Task: estimate the DFT (PBE) result for a neutral vacancy on the Si sublattice in LaScSi2O7 (space group No. 5) (33-atom cell).
Answer: cell spin magnetic moment 2 μ_B and highest spin moment of any atom 0.605 μ_B

Task: estimate the vdW-DF-C09 result for a neutral Zn-on-Ga antisite in MgZnGa4O8 (space group F-43m) (28-atom cell) (remark: doubtful: a missing or small moment may come from starting with too little spin, or none).
Answer: cell spin magnetic moment 0.000 μ_B and highest spin moment of any atom 0.000 μ_B

Task: estimate the r2SCAN meta-GGA result for a neutral vacancy on the As sublattice in Ca2Mg4AsN3 (space group No. 8) (50-atom cell).
Answer: cell spin magnetic moment 1 μ_B and highest spin moment of any atom 0.031 μ_B

Q: What does DFT (PBEsol) give for a neutral vacancy on the Ba sublattice (site 1 of 2) in Ba3MgNb2O9 (barium magnesium niobate) (space group No. 164) (30-atom cell)?
A: The cell spin magnetic moment is 1.996 μ_B and the highest spin moment of any atom is 0.211 μ_B.

Q: What does DFT (PBEsol) give for an Al-for-Si substitution (site 2 of 2) in YSi2NbO8 (space group No. 82) (1 in 4)?
A: The cell spin magnetic moment is 1 μ_B and the highest spin moment of any atom is 0.116 μ_B.

Q: What does DFT (PBE) give for an In-for-Si substitution (4-fold site) in GeSi5N8 (space group No. 166) (1 in 20)?
A: The cell spin magnetic moment is 0.948 μ_B and the highest spin moment of any atom is 0.062 μ_B.

Q: What does r2SCAN+D3(BJ)-ATM give for Ge substituting for N (site 2 of 6) in InScN2 (space group Cm) (1 in 18)?
A: The cell spin magnetic moment is 1 μ_B and the highest spin moment of any atom is 0.182 μ_B.

Q: What does r2SCAN meta-GGA give for a neutral vacancy on the N sublattice (site 4 of 4) in α-silicon nitride (space group No. 159) (28-atom cell)?
A: The cell spin magnetic moment is 1 μ_B and the highest spin moment of any atom is 0.118 μ_B.

Task: estimate the PBE+D3(BJ) result for neutral Ga on the P site in Ga3AlPAs3 (space group No. 6) (32-atom cell) (remark: doubtful).
Answer: cell spin magnetic moment 0.293 μ_B and highest spin moment of any atom 0.099 μ_B

Q: What does optB86b-vdW give for neutral Ru on the Te site in pyrite-type ruthenium ditelluride (24-atom cell)?
A: The cell spin magnetic moment is 1.96 μ_B and the highest spin moment of any atom is 1.020 μ_B.

Task: estimate the DFT (PBE) result for a neutral N interstitial in Li16Nb2N8O (space group R-3) (27-atom cell).
Answer: cell spin magnetic moment 1 μ_B and highest spin moment of any atom 0.299 μ_B

Q: What does DFT (PBEsol) give for a Bi-for-Sn substitution in MgZnSnO4 (space group No. 74) (1 in 4) (remark: doubtful)?
A: The cell spin magnetic moment is 0.228 μ_B and the highest spin moment of any atom is 0.041 μ_B.

Q: What does DFT (PBE) give for a neutral N vacancy in BN (space group I-4m2) (under -2% of biaxial strain in the (001) plane, 32-atom cell)?
A: The cell spin magnetic moment is 1 μ_B and the highest spin moment of any atom is 0.065 μ_B.

Task: estimate the DFT-LDA result for a neutral vacancy on the Sc sublattice (site 1 of 2) in Y2Sc2InN5 (space group No. 160) (30-atom cell) (remark: doubtful: the moment doesn't fit the electron count, so bands are partly filled on this k-mesh).
Answer: cell spin magnetic moment 2.113 μ_B and highest spin moment of any atom 0.319 μ_B

Q: What does RPBE give for a Sb-for-Zn substitution (site 1 of 3) in Mg3Zn3S5Se (space group No. 156) (1 in 12) (remark: doubtful)?
A: The cell spin magnetic moment is 0.997 μ_B.

Q: What does WC give for a neutral vacancy on the Hf sublattice (site 2 of 2) in Hf3TiO8 (space group No. 21) (36-atom cell)?
A: The cell spin magnetic moment is 4 μ_B and the highest spin moment of any atom is 0.723 μ_B.

Q: What does r2SCAN meta-GGA give for a neutral Al vacancy (site 4 of 4) in Ga4Al4P3As5 (space group Pm) (32-atom cell) (remark: doubtful)?
A: The cell spin magnetic moment is 1.065 μ_B.

Q: What does optB88-vdW give for a neutral Mg vacancy in MgZnO2 (space group P-4m2) (32-atom cell)?
A: The cell spin magnetic moment is 2 μ_B and the highest spin moment of any atom is 0.318 μ_B.

Q: What does PBE+D3(BJ) give for a Te-for-As substitution (site 3 of 3) in In3Al4P4As3 (space group No. 8) (1 in 9) (remark: doubtful)?
A: The cell spin magnetic moment is 0.334 μ_B and the highest spin moment of any atom is 0.014 μ_B.

Task: estimate the MS2 result for a neutral vacancy on the In sublattice (next to 4 As) in In2Ga4As5Sb (space group No. 156) (36-atom cell) (remark: doubtful: the moment doesn't fit the electron count, so bands are partly filled on this k-mesh).
Answer: cell spin magnetic moment 0.776 μ_B and highest spin moment of any atom 0.174 μ_B

Q: What does DFT (PBEsol) give for a Nb-for-Ti substitution (site 2 of 3) in TiSiC2 (space group No. 156) (1 in 9) (remark: doubtful)?
A: The cell spin magnetic moment is 0.994 μ_B.

Q: What does r2SCAN meta-GGA give for a neutral vacancy on the As sublattice (site 5 of 5) in InAl5PAs5 (space group No. 8) (36-atom cell)?
A: The cell spin magnetic moment is 0.994 μ_B and the highest spin moment of any atom is 0.090 μ_B.

Q: What does PW91 give for a Pb-for-In substitution (site 3 of 3) in In3GaN4 (space group No. 6) (16.7% Pb) (remark: doubtful)?
A: The cell spin magnetic moment is 0.087 μ_B and the highest spin moment of any atom is 0.016 μ_B.

Task: estimate the DFT-LDA result for a neutral vacancy on the Ti sublattice in Ba3TiO5 (space group No. 140) (36-atom cell).
Answer: cell spin magnetic moment 4 μ_B

Task: estimate the DFT (PBE) result for a Sb-for-Mg substitution in MgO (magnesium oxide) (space group No. 225) (1 in 16).
Answer: cell spin magnetic moment 0.969 μ_B and highest spin moment of any atom 0.113 μ_B

Task: estimate the DFT (PBEsol) result for a neutral H interstitial in zinc aluminate spinel (28-atom cell).
Answer: cell spin magnetic moment 1 μ_B

Q: What does DFT (PBE) give for a Si-for-Al substitution (site 1 of 3) in InAl3N4 (space group No. 156) (8.33% Si) (remark: doubtful)?
A: The cell spin magnetic moment is 0.122 μ_B and the highest spin moment of any atom is 0.008 μ_B.

Task: estimate the r2SCAN+rVV10 result for a neutral H interstitial in C (carbon) (space group No. 69) (24-atom cell) (remark: doubtful).
Answer: cell spin magnetic moment 0.002 μ_B and highest spin moment of any atom 0.001 μ_B

Task: estimate the RPBE result for a neutral vacancy on the Si sublattice (site 1 of 2) in HfTiSi2O8 (space group No. 119) (36-atom cell) (remark: doubtful: the moment doesn't fit the electron count, so bands are partly filled on this k-mesh).
Answer: cell spin magnetic moment 0.988 μ_B and highest spin moment of any atom 0.697 μ_B

Q: What does r2SCAN meta-GGA give for a C-for-N substitution (next to 1 Ga) in Sr6AlGaN6 (space group No. 174) (1 in 12)?
A: The cell spin magnetic moment is 1 μ_B and the highest spin moment of any atom is 0.462 μ_B.

Q: What does DFT (PBEsol) give for In substituting for Sn in SnSi2O6 (space group C2) (1 in 4)?
A: The cell spin magnetic moment is 1 μ_B and the highest spin moment of any atom is 0.126 μ_B.

Q: What does DFT (PBEsol) give for a Cl-for-Se substitution in SiSe2 (silicon diselenide) (space group No. 72) (4.17% Cl) (remark: doubtful: the cell may not be fully relaxed)?
A: The cell spin magnetic moment is 0.109 μ_B and the highest spin moment of any atom is 0.014 μ_B.